First-principles data

* ReCs3O4 (100) surface (space group No. 121), 6.7 Å slab: PBEsol surface energy 0.23 J/m2
* IrNi (space group I41/amd), (100) surface, 5.4 Å film: TM (remark: doubtful: it includes the strain energy of another functional's geometry) surface energy 3.31 J/m2
* Cu2O3 (dicopper trioxide) (space group No. 43), (010) slab, 14.9 Å slab: r2SCAN surface energy 1.38 J/m2
* ZnRu4Ti3 (11-20) surface (space group No. 166), 6.4 Å slab: HSE06 (remark: doubtful: it includes the strain energy of another functional's geometry) surface energy 2.65 J/m2
* BiSnAu2 (11-20) surface (space group No. 187), 6.7 Å slab: r²SCAN+SOC (remark: doubtful: it includes the strain energy of another functional's geometry) surface energy 0.57 J/m2
* rock-salt tin(II) telluride (11-20) surface (space group No. 225), 17.8 Å slab: CHGNet 0.3.0 (machine-learned potential) surface energy 0.10 J/m2
* SrIrRh2Ga4 (space group R-3m), (10-10) surface, 4.8 Å film: r2SCAN (remark: doubtful: the cells may differ in a second way, such as a distortion that only some of them made, so their differences needn't come from the stated change) surface energy 1.42 J/m2
* AuNaC2 (110) surface (space group No. 123), 5.3 Å slab: PBEsol surface energy 0.17 J/m2